DFT results

Calculations on the (001) surface of HfCd [P4mm] with DFT-r2SCAN yield a surface energy of 0.94 J/m2. Calculations on monoclinic Li₄CaW₃O₁₂ [P2/c] with DFT-r2SCAN yield a volume of 10.8 Å³/atom.